Computed values

| Compound | Symmetry | Functional | Result |
|---|---|---|---|
| Pd2Cu2Au5In3 | #123 | DFT (r2SCAN) | formation energy -0.22 eV/atom |
| BaCuO2 | Pnma | DFT-PBEsol | net magnetic moment 0.00 μB/atom |